We ran r2SCAN+rVV10 on NiO₃Si (001) (space group C2/c, No. 15) (film thickness 7.3 Å) (remark: doubtful: the cells may differ in a second way, such as a distortion that only some of them made, so their differences needn't come from the stated change) and found that its ionization potential is 6.25 eV.